{"compound": "Pb₃SSe₂", "space_group": "P3̄m1, No. 164", "system": "under biaxial strain of +1.5% in the (0001) plane", "method": "r2SCAN", "remark": "without LO-TO splitting", "highest-frequency Γ mode without LO–TO splitting [1/cm]": 197}
{"compound": "Au₄W", "space_group": "R3̄m, No. 166", "method": "PET-OMat-S (machine-learned potential)", "remark": "without LO-TO splitting", "highest-frequency Γ mode without LO–TO splitting [1/cm]": 163}
{"compound": "lithium lutetium fluoride", "space_group": "P2/c, No. 13", "method": "PBEsol", "remark": "without LO-TO splitting", "highest-frequency Γ mode without LO–TO splitting [1/cm]": 471}
{"compound": "As₂PSn", "space_group": "R3m, No. 160", "method": "r2SCAN+rVV10", "remark": "without LO-TO splitting", "highest-frequency Γ mode without LO–TO splitting [1/cm]": 357}
{"compound": "Al₂FePd", "space_group": "P4/mmm, No. 123", "method": "HSE12s", "remark": "without LO-TO splitting", "highest-frequency Γ mode without LO–TO splitting [1/cm]": 436}
{"compound": "C2H3P", "space_group": "Cmc21", "system": "at 3 GPa", "method": "r2SCAN+D3(BJ)", "remark": "without LO-TO splitting", "highest-frequency Γ mode without LO–TO splitting [1/cm]": 3047}
{"compound": "Nb₂PdTa₈", "space_group": "C2/m, No. 12", "method": "SevenNet-0 (machine-learned potential)", "remark": "without LO-TO splitting", "highest-frequency Γ mode without LO–TO splitting [1/cm]": 141}
{"compound": "Cd₅S₂Se₄Sn", "space_group": "C2/m, No. 12", "method": "PET-MAD-S 1.6 (machine-learned potential)", "remark": "without LO-TO splitting", "highest-frequency Γ mode without LO–TO splitting [1/cm]": 229}
{"compound": "FeTa₂Zn", "space_group": "P4/mmm, No. 123", "method": "PBEsol", "remark": "without LO-TO splitting", "highest-frequency Γ mode without LO–TO splitting [1/cm]": 211}
{"compound": "Te₈W₅", "space_group": "C2/m, No. 12", "method": "MACE-MPA-0 (machine-learned potential)", "remark": "without LO-TO splitting", "highest-frequency Γ mode without LO–TO splitting [1/cm]": 180}
{"compound": "AgAlPtRu", "space_group": "F4̄3m, No. 216", "method": "HSE06", "remark": "doubtful; without LO-TO splitting", "highest-frequency Γ mode without LO–TO splitting [1/cm]": 218}
{"compound": "Al₄As₅Ga", "space_group": "I4̄, No. 82", "method": "GFN1-xTB (tight binding)", "remark": "without LO-TO splitting", "highest-frequency Γ mode without LO–TO splitting [1/cm]": 341}
{"compound": "Cs₂I₆Po", "space_group": "Fm3̄m, No. 225", "system": "under biaxial strain of +3% in the (110) plane", "method": "r2SCAN", "remark": "without LO-TO splitting", "highest-frequency Γ mode without LO–TO splitting [1/cm]": 137}
{"compound": "HgCdSTe", "space_group": "R3m", "method": "PET-MAD-S 1.6 (machine-learned potential)", "remark": "without LO-TO splitting", "highest-frequency Γ mode without LO–TO splitting [1/cm]": 268}
{"compound": "RaAs2O6", "space_group": "P-31m", "method": "PBEsol", "remark": "without LO-TO splitting", "highest-frequency Γ mode without LO–TO splitting [1/cm]": 715}
{"compound": "C₁₅H₁₀O₂", "space_group": "P1̄, No. 2", "system": "external pressure of 1 GPa", "method": "r2SCAN+D3(BJ)", "remark": "without LO-TO splitting", "highest-frequency Γ mode without LO–TO splitting [1/cm]": 3240}
{"compound": "NiRhTaZn", "space_group": "I4̄m2, No. 119", "method": "PET-OMat-S (machine-learned potential)", "remark": "without LO-TO splitting", "highest-frequency Γ mode without LO–TO splitting [1/cm]": 212}
{"compound": "Ta4SnC2As", "space_group": "P-6m2", "method": "PBEsol", "remark": "without LO-TO splitting", "highest-frequency Γ mode without LO–TO splitting [1/cm]": 661}
{"compound": "Mn₅Pt", "space_group": "P6̄2m, No. 189", "method": "SevenNet-l3i5 (machine-learned potential)", "remark": "without LO-TO splitting", "highest-frequency Γ mode without LO–TO splitting [1/cm]": 269}
{"compound": "CoFeMn", "space_group": "Pnma, No. 62", "method": "PET-OMat-S (machine-learned potential)", "remark": "without LO-TO splitting", "highest-frequency Γ mode without LO–TO splitting [1/cm]": 304}
{"compound": "Co₇Cu₂Ru₃", "space_group": "P3m1, No. 156", "method": "PET-OMat-S (machine-learned potential)", "remark": "without LO-TO splitting", "highest-frequency Γ mode without LO–TO splitting [1/cm]": 281}
{"compound": "Mg₂SrZn₂", "space_group": "I4/mmm, No. 139", "method": "PBEsol", "remark": "without LO-TO splitting", "highest-frequency Γ mode without LO–TO splitting [1/cm]": 242}
{"compound": "AgNbPd", "space_group": "I4mm, No. 107", "method": "MACE-MPA-0 (machine-learned potential)", "remark": "without LO-TO splitting", "highest-frequency Γ mode without LO–TO splitting [1/cm]": 193}
{"compound": "GePd₄Si", "space_group": "P4/mmm, No. 123", "method": "PET-OMat-S (machine-learned potential)", "remark": "without LO-TO splitting", "highest-frequency Γ mode without LO–TO splitting [1/cm]": 338}